Simulation summary

gas-phase reaction [Cd(OMe)2]2 → 2 Cd(OMe)2 | ωB97M-V//PBE0-D3(BJ) (remark: not checked against measurements) | Gibbs energy of reaction at 700 K and 1 bar: 33 kJ/mol